Relaxed structures from a DFT study of Ga on Si's site next to interstitial O in SiC (P63mc)

They can include metastable forms and reference structures, such as a clean host or a free molecule. Learned potentials proposed many of the starting structures, and made any amorphous part.

A periodic cell (C200GaOSi199, charge +1), relaxed in r2SCAN:
401
Lattice="15.3894 0 0 -7.6947 13.3276 0 0 0 20.1543" pbc="T T T"
Si 3.08 0.001 -0.002
Si 6.155 0.001 0.001
Si 9.231 0.001 -0.002
Si 4.618 2.667 0
Si 7.693 2.667 0
Si 6.155 5.331 -0.001
Si 4.617 7.995 0.001
Si 7.694 7.995 0.001
Si -6.156 10.66 -0.001
Si -3.078 10.663 0
Si -0.001 10.663 0
Si 3.077 10.66 -0.001
Si 6.155 10.659 -0.001
C 0.001 0.003 1.882
C 3.08 0.004 1.886
C 6.155 0.003 1.89
C 9.231 0.004 1.886
C 12.31 0.003 1.882
C -1.539 2.675 1.877
C 1.542 2.672 1.881
C 4.618 2.67 1.888
C 7.693 2.67 1.888
C 10.769 2.672 1.881
C -3.084 5.342 1.874
C 0.005 5.342 1.874
C 3.079 5.336 1.886
C 6.155 5.334 1.889
C 9.232 5.336 1.886
C -4.62 8.003 1.886
C -1.539 8.004 1.883
C 1.541 8.003 1.886
C 4.617 7.999 1.89
C 7.694 7.999 1.89
C -6.157 10.664 1.887
C -3.078 10.667 1.889
C 0 10.667 1.889
C 3.078 10.664 1.887
C 6.155 10.662 1.887
Si 0.003 1.784 2.496
Si 3.08 1.781 2.513
Si 6.155 1.781 2.518
Si 9.231 1.781 2.513
Si 12.308 1.784 2.496
Si 1.54 4.449 2.51
Si 4.617 4.447 2.517
Si 7.694 4.447 2.517
Si 10.771 4.449 2.51
Si -1.539 4.465 2.486
Si -3.079 7.119 2.509
Si 0.001 7.119 2.509
Si 3.078 7.112 2.517
Si 6.155 7.111 2.519
Si 9.233 7.112 2.517
Si -4.617 9.779 2.516
Si -1.539 9.78 2.516
Si 1.539 9.779 2.516
Si 4.616 9.776 2.517
Si 7.695 9.776 2.517
Si -6.152 12.441 2.506
Si -3.078 12.443 2.518
Si -0.001 12.443 2.518
Si 3.073 12.441 2.506
Si 6.155 12.44 2.503
C 0.001 1.789 4.389
C 3.079 1.782 4.408
C 6.155 1.782 4.414
C 9.232 1.782 4.408
C 12.31 1.789 4.389
C 4.616 4.448 4.414
C 7.694 4.448 4.414
C -1.539 4.489 4.365
C 1.538 4.451 4.406
C 10.773 4.451 4.406
C -3.081 7.128 4.402
C 0.002 7.128 4.402
C 3.078 7.115 4.414
C 6.155 7.113 4.416
C 9.233 7.115 4.414
C -4.619 9.784 4.413
C -1.539 9.785 4.412
C 1.54 9.784 4.413
C 4.617 9.779 4.415
C 7.694 9.779 4.415
C -6.149 12.442 4.401
C -3.078 12.447 4.416
C 0 12.447 4.416
C 3.07 12.442 4.401
C 6.155 12.442 4.399
Si -1.539 2.726 4.947
Si 0.012 0.002 4.985
Si 3.08 0.008 5.034
Si 6.155 0.007 5.037
Si 9.231 0.008 5.034
Si 12.299 0.002 4.985
Si 1.543 2.673 5.022
Si 4.618 2.671 5.034
Si 7.693 2.671 5.034
Si 10.768 2.673 5.022
Si 3.078 5.337 5.034
Si 6.155 5.335 5.036
Si 9.233 5.337 5.034
Si -3.081 5.356 5.014
Si 0.002 5.356 5.014
Si -4.619 8.008 5.031
Si -1.539 8.01 5.029
Si 1.54 8.008 5.031
Si 4.617 8 5.036
Si 7.694 8 5.036
Si -6.156 10.668 5.032
Si -3.078 10.67 5.035
Si 0 10.67 5.035
Si 3.077 10.668 5.032
Si 6.155 10.666 5.031
C -1.539 2.76 6.806
C -0.004 0.011 6.892
C 3.07 0.007 6.93
C 6.155 0.005 6.928
C 9.241 0.007 6.93
C 12.314 0.011 6.892
C 1.543 2.669 6.913
C 4.617 2.669 6.925
C 7.694 2.669 6.925
C 10.768 2.669 6.913
C 3.078 5.336 6.925
C 6.155 5.334 6.927
C 9.233 5.336 6.925
C -3.082 5.363 6.9
C 0.004 5.363 6.9
C -4.621 8.013 6.921
C -1.539 8.012 6.92
C 1.542 8.013 6.921
C 4.617 8.002 6.928
C 7.694 8.002 6.928
C -6.161 10.676 6.927
C -3.08 10.671 6.927
C 0.001 10.671 6.927
C 3.082 10.676 6.927
C 6.155 10.668 6.932
Si 13.85 0.978 7.204
Si 0.021 3.594 7.517
Si 12.29 3.594 7.517
Si -1.539 6.235 7.542
Si 1.544 6.238 7.547
Si 10.767 6.238 7.547
Si 4.622 11.557 7.549
Si 7.689 11.557 7.549
Si 1.531 0.899 7.552
Si 4.616 0.894 7.556
Si 7.695 0.894 7.556
Si 10.78 0.899 7.552
Si 3.082 3.558 7.555
Si 6.155 3.557 7.557
Si 9.229 3.558 7.555
Si 4.617 6.222 7.556
Si 7.694 6.222 7.556
Si -3.079 8.894 7.554
Si 0 8.894 7.554
Si 3.08 8.893 7.554
Si 6.155 8.884 7.558
Si 9.231 8.893 7.554
Si -4.617 11.557 7.557
Si -1.539 11.557 7.557
Si 1.539 11.557 7.557
O 13.85 1.347 8.856
C 0.113 3.636 9.388
C 12.198 3.636 9.388
C -1.539 6.225 9.443
C 1.559 6.249 9.445
C 10.752 6.249 9.445
C 1.523 0.881 9.464
C 4.617 0.889 9.455
C 7.694 0.889 9.455
C 10.788 0.881 9.464
C 3.093 3.548 9.453
C 9.218 3.548 9.453
C 6.155 3.552 9.453
C 4.618 6.216 9.452
C 7.692 6.216 9.452
C -3.079 8.889 9.452
C 0 8.889 9.452
C 3.08 8.882 9.452
C 6.155 8.873 9.456
C 9.231 8.882 9.452
C -4.615 11.55 9.457
C 1.536 11.55 9.457
C 4.607 11.504 9.459
C 7.704 11.504 9.459
C -1.539 11.552 9.454
C 13.85 0.457 9.809
Si 1.547 2.68 10.074
Si 4.623 2.666 10.079
Si 7.688 2.666 10.079
Si 10.764 2.68 10.074
Ga -1.539 2.987 10.137
Si 3.081 5.33 10.073
Si 6.155 5.327 10.077
Si 9.23 5.33 10.073
Si 0.032 5.37 10.058
Si 12.279 5.37 10.058
Si -4.619 8.005 10.077
Si -1.539 7.999 10.073
Si 1.54 8.005 10.077
Si 4.615 7.987 10.08
Si 7.696 7.987 10.08
Si -6.127 10.633 10.09
Si 3.049 10.633 10.09
Si 6.155 10.629 10.095
Si -3.072 10.66 10.08
Si -0.006 10.66 10.08
Si -4.602 13.323 10.086
Si -1.539 13.325 10.08
Si 1.524 13.323 10.086
Si -7.535 13.198 10.23
Si 4.456 13.198 10.23
C 1.536 2.655 11.966
C 4.617 2.66 11.968
C 7.694 2.66 11.968
C 10.775 2.655 11.966
C -0.002 5.319 11.957
C 3.076 5.323 11.964
C 6.155 5.325 11.966
C 9.235 5.323 11.964
C 12.313 5.319 11.957
C -1.539 7.99 11.964
C 1.536 7.988 11.966
C 4.615 7.988 11.968
C 7.696 7.988 11.968
C 10.775 7.988 11.966
C -6.146 10.647 11.979
C 3.068 10.647 11.979
C 6.155 10.648 11.979
C -3.076 10.656 11.97
C -0.002 10.656 11.97
C -4.613 13.318 11.976
C -1.539 13.323 11.968
C 1.534 13.318 11.976
C 13.85 2.608 12.066
C -7.659 13.282 12.069
C 4.58 13.282 12.069
Si 0.02 1.757 12.634
Si 3.081 1.772 12.603
Si 6.155 1.773 12.601
Si 9.23 1.772 12.603
Si 12.291 1.757 12.634
Si -1.539 4.439 12.616
Si 1.538 4.435 12.597
Si 4.616 4.437 12.598
Si 7.695 4.437 12.598
Si 10.773 4.435 12.597
Si -3.075 7.098 12.596
Si -0.003 7.098 12.596
Si 3.075 7.099 12.599
Si 6.155 7.099 12.6
Si 9.236 7.099 12.599
Si -4.607 9.758 12.607
Si -1.539 9.765 12.6
Si 1.528 9.758 12.607
Si 4.61 9.758 12.609
Si 7.701 9.758 12.609
Si -3.071 12.432 12.604
Si -0.008 12.432 12.604
Si -6.116 12.405 12.657
Si 3.038 12.405 12.657
Si 6.155 12.405 12.651
C 0.009 1.763 14.519
C 3.079 1.769 14.497
C 6.155 1.771 14.495
C 9.232 1.769 14.497
C 12.302 1.763 14.519
C -1.539 4.434 14.502
C 1.538 4.434 14.493
C 4.617 4.437 14.492
C 7.694 4.437 14.492
C 10.773 4.434 14.493
C -3.077 7.099 14.491
C -0.001 7.099 14.491
C 3.076 7.101 14.493
C 6.155 7.102 14.494
C 9.235 7.101 14.493
C -4.613 9.764 14.499
C -1.539 9.766 14.494
C 1.535 9.764 14.499
C 4.614 9.766 14.501
C 7.697 9.766 14.501
C -6.14 12.422 14.53
C -3.075 12.433 14.498
C -0.004 12.433 14.498
C 3.062 12.422 14.53
C 6.155 12.426 14.526
Si 1.545 2.66 15.127
Si 4.618 2.661 15.119
Si 7.693 2.661 15.119
Si 10.766 2.66 15.127
Si 13.85 2.654 15.127
Si 0.003 5.325 15.119
Si 3.078 5.324 15.116
Si 6.155 5.325 15.117
Si 9.233 5.324 15.116
Si 12.308 5.325 15.119
Si -1.539 7.989 15.116
Si 1.537 7.987 15.118
Si 4.616 7.987 15.12
Si 7.695 7.987 15.12
Si 10.774 7.987 15.118
Si 3.071 10.645 15.135
Si 6.155 10.646 15.134
Si 9.24 10.645 15.135
Si -3.075 10.655 15.121
Si -0.003 10.655 15.121
Si -7.687 13.315 15.14
Si -4.606 13.323 15.133
Si -1.539 13.323 15.122
Si 1.528 13.323 15.133
Si 4.608 13.315 15.14
C 1.542 2.663 17.011
C 4.618 2.663 17.006
C 7.693 2.663 17.006
C 10.769 2.663 17.011
C 13.85 2.66 17.01
C 0 5.327 17.005
C 3.078 5.327 17.004
C 6.155 5.327 17.005
C 9.233 5.327 17.004
C 12.311 5.327 17.005
C -1.539 7.993 17.003
C 1.538 7.992 17.005
C 4.616 7.991 17.007
C 7.695 7.991 17.007
C 10.773 7.992 17.005
C -3.077 10.659 17.008
C -0.001 10.659 17.008
C 3.076 10.653 17.016
C 6.155 10.654 17.016
C 9.235 10.653 17.016
C -4.613 13.325 17.015
C -1.539 13.325 17.009
C 1.534 13.325 17.015
C 4.614 13.321 17.019
C 7.697 13.321 17.019
Si 1.542 0.886 17.642
Si 4.619 0.888 17.641
Si 7.692 0.888 17.641
Si 10.769 0.886 17.642
Si 13.85 0.884 17.642
Si 0.001 3.551 17.636
Si 3.08 3.553 17.637
Si 6.155 3.552 17.636
Si 9.231 3.553 17.637
Si 12.31 3.551 17.636
Si -1.539 6.217 17.633
Si 1.54 6.216 17.634
Si 4.617 6.215 17.636
Si 7.694 6.215 17.636
Si 10.771 6.216 17.634
Si -3.078 8.882 17.636
Si 0 8.882 17.636
Si 3.077 8.877 17.64
Si 6.155 8.877 17.64
Si 9.234 8.877 17.64
Si -4.615 11.547 17.641
Si -1.539 11.548 17.639
Si 1.537 11.547 17.641
Si 4.616 11.543 17.644
Si 7.695 11.543 17.644
C 1.54 0.889 19.533
C 4.618 0.89 19.534
C 7.693 0.89 19.534
C 10.771 0.889 19.533
C 13.85 0.889 19.532
C 0.001 3.556 19.528
C 3.08 3.556 19.53
C 6.155 3.555 19.531
C 9.231 3.556 19.53
C 12.31 3.556 19.528
C -1.539 6.221 19.526
C 1.542 6.221 19.526
C 4.617 6.219 19.531
C 7.694 6.219 19.531
C 10.769 6.221 19.526
C -3.079 8.886 19.53
C 0 8.886 19.53
C 3.079 8.883 19.532
C 6.155 8.882 19.533
C 9.232 8.883 19.532
C 4.617 11.548 19.534
C 7.694 11.548 19.534
C -4.617 11.55 19.534
C -1.539 11.551 19.533
C 1.538 11.55 19.534
Si 0.001 0 20.149
Si 12.31 0 20.149
Si -1.539 2.669 20.145
Si 1.541 2.668 20.148
Si 10.77 2.668 20.148
Si -3.081 5.335 20.144
Si 0.003 5.335 20.144
Si -1.539 7.998 20.149
Si 3.079 5.333 20.152
Si 9.232 5.333 20.152
Si -4.618 7.997 20.151
Si 1.54 7.997 20.151

A periodic cell (C200GaOSi199, net moment 1 μB), relaxed in r2SCAN:
401
Lattice="15.3894 0 0 -7.6947 13.3276 0 0 0 20.1543" pbc="T T T"
Si 9.234 0.002 0
Si 12.31 0.002 0
Si 10.772 2.666 0
Si -3.079 5.33 0.001
Si 9.234 5.33 0.001
Si -1.54 7.995 -0.001
Si 1.538 7.998 0
Si 4.616 7.998 0
Si 7.694 7.995 -0.001
Si 10.772 7.994 0
Si 0.001 10.664 -0.001
Si 3.077 10.663 0.002
Si 6.154 10.664 -0.001
C -0.004 0.006 1.88
C 3.077 0.011 1.876
C 6.159 0.006 1.88
C 9.234 0.004 1.888
C 12.31 0.004 1.888
C -1.541 2.671 1.886
C 1.532 2.678 1.872
C 4.623 2.678 1.872
C 7.696 2.671 1.886
C 10.772 2.669 1.889
C -3.079 5.334 1.89
C -0.003 5.338 1.885
C 3.077 5.339 1.882
C 6.158 5.338 1.885
C 9.234 5.334 1.89
C -4.617 7.997 1.888
C -1.54 7.999 1.887
C 1.538 8.002 1.889
C 4.617 8.002 1.889
C 7.695 7.999 1.887
C -6.157 10.665 1.882
C -3.077 10.665 1.882
C 0.001 10.666 1.886
C 3.077 10.666 1.89
C 6.154 10.666 1.886
Si -0.001 1.784 2.511
Si 3.077 1.802 2.484
Si 6.156 1.784 2.511
Si 9.233 1.781 2.519
Si 12.311 1.781 2.519
Si -1.54 4.447 2.518
Si 7.695 4.447 2.518
Si 10.772 4.446 2.521
Si 1.537 4.454 2.509
Si 4.618 4.454 2.509
Si -3.079 7.111 2.52
Si -0.001 7.114 2.518
Si 3.077 7.115 2.517
Si 6.156 7.114 2.518
Si 9.233 7.111 2.52
Si -4.617 9.775 2.507
Si -1.536 9.777 2.509
Si 1.539 9.778 2.52
Si 4.616 9.778 2.52
Si 7.691 9.777 2.509
Si -6.16 12.446 2.498
Si -3.075 12.446 2.498
Si 0.001 12.444 2.514
Si 3.077 12.443 2.519
Si 6.154 12.444 2.514
C 0 1.786 4.406
C 3.077 1.828 4.358
C 6.154 1.786 4.406
C 9.233 1.782 4.414
C 12.311 1.782 4.414
C -1.54 4.449 4.414
C 7.694 4.449 4.414
C 10.772 4.447 4.417
C 1.536 4.464 4.401
C 4.619 4.464 4.401
C -3.079 7.114 4.417
C -0.002 7.119 4.413
C 3.077 7.121 4.412
C 6.157 7.119 4.413
C 9.234 7.114 4.417
C -4.617 9.777 4.401
C -1.533 9.778 4.403
C 1.538 9.782 4.416
C 4.617 9.782 4.416
C 7.688 9.778 4.403
C 0.001 12.444 4.409
C 3.077 12.445 4.414
C 6.154 12.444 4.409
C -6.157 12.451 4.387
C -3.077 12.451 4.387
Si 3.077 0.064 4.944
Si -0.002 0.007 5.025
Si 6.157 0.007 5.025
Si 9.233 0.005 5.037
Si 12.311 0.005 5.037
Si -1.539 2.671 5.036
Si 1.537 2.691 5.016
Si 4.617 2.691 5.016
Si 7.693 2.671 5.036
Si 10.772 2.669 5.038
Si -3.079 5.335 5.039
Si -0.002 5.343 5.033
Si 3.077 5.345 5.031
Si 6.157 5.343 5.033
Si 9.233 5.335 5.039
Si -4.617 8.002 5.04
Si -1.54 8.003 5.037
Si 1.538 8.005 5.038
Si 4.617 8.005 5.038
Si 7.695 8.003 5.037
Si -3.068 10.665 4.997
Si 0 10.67 5.038
Si 3.077 10.669 5.039
Si 6.155 10.67 5.038
Si 9.223 10.665 4.997
C 3.077 0.108 6.786
C -0.003 0.004 6.912
C 6.158 0.004 6.912
C 9.233 0.003 6.925
C 12.311 0.003 6.925
C -1.539 2.67 6.925
C 1.534 2.7 6.899
C 4.62 2.7 6.899
C 7.694 2.67 6.925
C 10.772 2.668 6.927
C -3.079 5.335 6.929
C -0.004 5.347 6.921
C 3.077 5.348 6.92
C 6.158 5.347 6.921
C 9.233 5.335 6.929
C -4.617 8.003 6.936
C -1.544 8.009 6.928
C 1.537 8.006 6.927
C 4.618 8.006 6.927
C 7.699 8.009 6.928
C -6.151 10.672 6.896
C -3.084 10.672 6.896
C -0.009 10.669 6.93
C 3.077 10.668 6.929
C 6.164 10.669 6.93
Si -4.617 11.652 7.235
Si 1.522 0.929 7.521
Si 4.632 0.929 7.521
Si 3.077 3.57 7.544
Si 7.695 0.891 7.557
Si 10.772 0.889 7.558
Si 13.849 0.891 7.557
Si -0.004 3.572 7.55
Si 6.158 3.572 7.55
Si 9.233 3.555 7.558
Si 12.311 3.555 7.558
Si -1.541 6.227 7.558
Si 1.538 6.229 7.556
Si 4.617 6.229 7.556
Si 7.696 6.227 7.558
Si 10.772 6.219 7.562
Si -3.083 8.893 7.565
Si -0.003 8.891 7.56
Si 3.077 8.891 7.559
Si 6.157 8.891 7.56
Si 9.238 8.893 7.565
Si -1.553 11.561 7.558
Si 1.536 11.555 7.559
Si 4.619 11.555 7.559
Si 7.707 11.561 7.558
O -4.617 12.1 8.82
C 1.426 0.979 9.389
C 4.729 0.979 9.389
C -0.019 3.582 9.447
C 3.077 3.563 9.443
C 6.173 3.582 9.447
C 7.709 0.88 9.453
C 10.772 0.883 9.454
C 13.835 0.88 9.453
C 9.235 3.547 9.453
C 12.309 3.547 9.453
C -1.536 6.206 9.454
C 1.538 6.223 9.453
C 4.617 6.223 9.453
C 7.69 6.206 9.454
C 10.772 6.204 9.458
C -3.049 8.822 9.467
C 9.204 8.822 9.467
C 0.002 8.881 9.458
C 3.077 8.885 9.455
C 6.153 8.881 9.458
C -1.558 11.541 9.464
C 1.537 11.548 9.456
C 4.618 11.548 9.456
C 7.713 11.541 9.464
C -4.617 11.153 9.8
Si 0.001 0.012 10.069
Si 6.154 0.012 10.069
Ga 3.077 0.278 10.13
Si 1.509 2.698 10.059
Si 4.645 2.698 10.059
Si 7.695 2.662 10.072
Si 10.772 2.659 10.076
Si 13.85 2.662 10.072
Si -0.001 5.335 10.077
Si 3.077 5.333 10.073
Si 6.156 5.335 10.077
Si 9.231 5.32 10.079
Si 12.314 5.32 10.079
Si -1.517 7.96 10.087
Si 1.542 7.995 10.08
Si 4.613 7.995 10.08
Si 7.671 7.96 10.087
Si 10.772 7.969 10.089
Si 0.003 10.657 10.084
Si 3.077 10.659 10.079
Si 6.151 10.657 10.084
Si 1.542 13.326 10.078
Si 4.613 13.326 10.078
Si -2.964 10.536 10.203
Si 9.119 10.536 10.203
C 1.541 2.656 11.96
C 4.614 2.656 11.96
C 7.692 2.657 11.964
C 10.772 2.658 11.966
C 13.852 2.657 11.964
C 0.004 5.322 11.968
C 3.077 5.325 11.965
C 6.151 5.322 11.968
C 9.231 5.321 11.968
C 12.313 5.321 11.968
C -1.528 7.978 11.98
C 1.54 7.99 11.97
C 4.614 7.99 11.97
C 7.683 7.978 11.98
C 10.772 7.981 11.978
C 0.002 10.651 11.976
C 3.077 10.657 11.968
C 6.152 10.651 11.976
C -1.544 13.317 11.965
C 1.538 13.32 11.968
C 4.616 13.32 11.968
C 7.699 13.317 11.965
C -3.041 10.613 12.058
C 9.196 10.613 12.058
C -4.617 13.293 12.07
Si 0.003 1.767 12.595
Si 3.077 1.766 12.62
Si 6.151 1.767 12.595
Si 9.232 1.77 12.596
Si 12.312 1.77 12.596
Si -1.536 4.433 12.597
Si 1.541 4.431 12.596
Si 4.613 4.431 12.596
Si 7.691 4.433 12.597
Si 10.772 4.434 12.598
Si -3.073 7.094 12.606
Si 0.008 7.093 12.605
Si 3.077 7.1 12.599
Si 6.147 7.093 12.605
Si 9.228 7.094 12.606
Si -4.617 9.745 12.639
Si -1.51 9.743 12.649
Si 7.664 9.743 12.649
Si 1.543 9.767 12.602
Si 4.612 9.767 12.602
Si -6.164 12.419 12.623
Si -3.071 12.419 12.623
Si -0.002 12.433 12.598
Si 3.077 12.434 12.599
Si 6.157 12.433 12.598
C 0.001 1.769 14.493
C 3.077 1.775 14.509
C 6.154 1.769 14.493
C 9.233 1.771 14.492
C 12.311 1.771 14.492
C -1.538 4.435 14.493
C 1.539 4.435 14.493
C 4.615 4.435 14.493
C 7.693 4.435 14.493
C 10.772 4.436 14.493
C -3.076 7.1 14.501
C 0.004 7.098 14.5
C 3.077 7.101 14.495
C 6.151 7.098 14.5
C 9.231 7.1 14.501
C -4.617 9.76 14.523
C -1.523 9.755 14.528
C 1.542 9.767 14.497
C 4.613 9.767 14.497
C 7.678 9.755 14.528
C -6.165 12.424 14.516
C -3.069 12.424 14.516
C 0 12.431 14.496
C 3.077 12.433 14.494
C 6.154 12.431 14.496
Si 1.537 2.66 15.12
Si 4.617 2.66 15.12
Si 7.693 2.658 15.114
Si 10.772 2.659 15.115
Si 13.851 2.658 15.114
Si 0.002 5.322 15.117
Si 3.077 5.324 15.115
Si 6.153 5.322 15.117
Si 9.232 5.322 15.118
Si 12.312 5.322 15.118
Si -1.533 7.981 15.132
Si 1.541 7.99 15.12
Si 4.614 7.99 15.12
Si 7.688 7.981 15.132
Si 10.772 7.984 15.129
Si -3.071 10.65 15.134
Si 0.008 10.656 15.129
Si 3.077 10.658 15.119
Si 6.147 10.656 15.129
Si 9.226 10.65 15.134
Si -4.617 13.317 15.12
Si -1.537 13.32 15.123
Si 1.539 13.322 15.116
Si 4.616 13.322 15.116
Si 7.692 13.32 15.123
C 1.537 2.663 17.007
C 4.618 2.663 17.007
C 7.695 2.662 17.004
C 10.772 2.662 17.004
C 13.849 2.662 17.004
C 0 5.327 17.006
C 3.077 5.328 17.004
C 6.155 5.327 17.006
C 9.233 5.326 17.007
C 12.311 5.326 17.007
C -1.538 7.988 17.016
C 1.539 7.994 17.008
C 4.616 7.994 17.008
C 7.693 7.988 17.016
C 10.772 7.988 17.014
C -3.076 10.655 17.018
C 0.004 10.66 17.015
C 3.077 10.66 17.008
C 6.151 10.66 17.015
C 9.231 10.655 17.018
C -4.617 13.323 17.009
C -1.536 13.325 17.01
C 1.539 13.325 17.006
C 4.615 13.325 17.006
C 7.691 13.325 17.01
Si 1.537 0.886 17.634
Si 4.617 0.886 17.634
Si 7.696 0.887 17.636
Si 10.772 0.886 17.635
Si 13.848 0.887 17.636
Si 9.234 3.55 17.635
Si 12.311 3.55 17.635
Si -0.002 3.551 17.634
Si 3.077 3.552 17.633
Si 6.157 3.551 17.634
Si -1.539 6.213 17.639
Si 1.538 6.217 17.635
Si 4.616 6.217 17.635
Si 7.694 6.213 17.639
Si 10.772 6.212 17.639
Si -3.078 8.878 17.642
Si 0.001 8.882 17.64
Si 3.077 8.883 17.638
Si 6.154 8.882 17.64
Si 9.233 8.878 17.642
Si -4.617 11.546 17.639
Si -1.537 11.548 17.64
Si 1.541 11.55 17.64
Si 4.614 11.55 17.64
Si 7.692 11.548 17.64
C 1.537 0.89 19.527
C 4.618 0.89 19.527
C 7.697 0.89 19.53
C 10.772 0.89 19.531
C 13.847 0.89 19.53
C -0.004 3.556 19.527
C 3.077 3.556 19.526
C 6.159 3.556 19.527
C 9.234 3.554 19.531
C 12.31 3.554 19.531
C -1.541 6.218 19.533
C 1.537 6.221 19.53
C 4.617 6.221 19.53
C 7.696 6.218 19.533
C 10.772 6.217 19.533
C -3.079 8.883 19.534
C -0.001 8.885 19.534
C 3.077 8.886 19.533
C 6.155 8.885 19.534
C 9.233 8.883 19.534
C -4.617 11.551 19.531
C -1.538 11.551 19.532
C 1.54 11.552 19.534
C 4.615 11.552 19.534
C 7.693 11.551 19.532
Si -0.003 0.003 20.148
Si 3.077 0.003 20.145
Si 6.158 0.003 20.148
Si 1.535 2.67 20.143
Si 4.62 2.67 20.143
Si 3.077 5.333 20.149
Si -6.157 10.662 20.149
Si -3.078 10.662 20.149
Si -1.541 2.667 20.152
Si 7.696 2.667 20.152
Si -0.002 5.332 20.152
Si 6.157 5.332 20.152
